DFT results

LDA gives Mg₄Hg₂STe₅ in P3m1 a DOS within ~0.4 eV of EF of 0.347 states/eV per atom.

PBEsol gives Ga₄AlP₅ in I4̄m2 a cell volume per atom of 20.2 Å³ per atom.

r2SCAN gives Sr₂HfNbSe₆ in P4/mmm a cell volume per atom of 27.0 Å³ per atom.

PBEsol predicts that FeMnAl₂ in P4/mmm has a DOS within ~0.2 eV of EF of 0.797 states/eV per atom, an avg. Fermi velocity vF of 2.670 10⁵ m/s, a spin polarization ratio near the Fermi energy of -57.70 %, a VRH shear modulus G of 104.3 GPa, a polycrystalline Young's modulus (Hill) of 259.0 GPa and a C11 of 275.3 GPa.